{"compound": "Na₂Sb₂STe₂Se", "space_group": "P1", "method": "PET-OMAD-S (machine-learned potential)", "polycrystalline shear modulus in the Voigt-Reuss-Hill approximation [GPa]": 11.39, "E_Hill [GPa]": 28.97, "Voigt-Reuss-Hill Poisson ratio ν_VRH": 0.272, "longitudinal wave speed cL in a polycrystal [km s⁻¹]": 2.778, "vt (polycrystal) [km s⁻¹]": 1.554, "Debye temperature (elastic) [K]": 167.9}